DFT-PBEsol predicts that the (11-20) facet of ordered HgS<sub>0.5</sub>Se<sub>0.5</sub> (space group No. 156) (d<sub>slab</sub> = 6.4 Å) has a theoretical smallest direct gap of 1.037 eV.
PBE+D3 predicts that the (0001) facet of ordered Si<sub>0.5</sub>Sn<sub>0.5</sub> (space group No. 194) (film thickness: 20.7 Å, termination: H) has a conduction band minimum below the vacuum level of 4.05 eV.
PBE+D3(BJ) predicts that a two-dimensional crystal of ordered In<sub>0.5</sub>Ga<sub>0.5</sub>S (space group No. 164) (2L) has an average nearest-neighbor distance ⟨d<sub>NN</sub>⟩ of 2.446 Å, a thickness between the outermost atoms of 12.93 Å and a mean interlayer spacing ⟨d⟩ of 7.872 Å.
optB86b-vdW gives a slab cut parallel to the (110) plane of Au2 Ca1 Cd1 (thickness ≈ 7 Å, Ag substituted for the outermost Ca) an electron work function of 4.63 eV.
DFT-r2SCAN predicts that the (11-20) surface of TaCo2Cu (space group P3m1) (8.0 Å film) (remark: doubtful) has an electron work function of 4.35 eV.
DFT-PBEsol predicts that Ga1 Mg1 O4 Sc1 (space group No. 160) has a theoretical bandgap of 3.25 eV.
DFT-PBEsol gives the (110) facet of cubic AlN (space group No. 216) (d<sub>slab</sub> = 7.7 Å) a conduction band minimum below the vacuum level of 3.23 eV. Experimentally, AlN (wurtzite, P63mc) has an electron affinity of 1.9 eV (298 K).
HSE06@PBE predicts that a slab cut parallel to the (100) plane of As1 In3 P1 Sb1 (~9 Å thick ({100} of the parent tetragonal lattice)) has an ionization potential of 5.00 eV.
PW91 gives N substituting for O (site 2 of 2) in Mg2TiGeO6 (space group R3) (1 in 24) a net spin magnetic moment per cell of 1 μB and a largest local magnetic moment (spin contribution) of 0.675 μB.
DFT-r2SCAN predicts that Ir1 O4 W1 (space group No. 14) has a cell volume per atom of 11.0 A^3/atom.
HSEsol predicts that neutral antisite Al on the Sc sublattice (site 1 of 2) in ordered Sc<sub>0.5</sub>Al<sub>0.5</sub>N (space group No. 12) (24-atom simulation cell) has a theoretical maximum bandgap in the neighbourhood of the Fermi energy of 2.179 eV and a theoretical E<sub>gap</sub> (HOMO-LUMO) of 2.179 eV.
PBE+D3(BJ) predicts that neutral antisite Al on the Sb sublattice in Al1 As1 In1 Sb1 (space group No. 160) (28-atom simulation cell) has a net spin magnetic moment per cell of 0.000 μB and a largest local magnetic moment (spin contribution) of 0.000 μB.
DFT-PBEsol gives Al5 Ga1 N6 (space group No. 157) an orientationally averaged electronic relative permittivity ε<sub>r</sub>,∞ of 4.743 and a directionally averaged long-wavelength refractive index of 2.178.
r2SCAN+rVV10 predicts that Hf1 S2 Se2 Sn1 (space group No. 10) (remark: doubtful: it includes the strain energy of another functional's geometry) has a formation energy from the elements of -1.04 eV atom⁻¹.
r2SCAN+D3(BJ)-ATM predicts that a two-dimensional crystal of CdI2-type TiTe<sub>2</sub> (4L) has a N(E) within ~0.2 eV of E<sub>F</sub> of 0.381 states/eV per atom.
HSE06@PBE predicts that the (010) facet of Li2 Nb1 O6 Ta1 (space group No. 38) (d<sub>slab</sub> = 6.6 Å) has an ionization potential of 9.03 eV.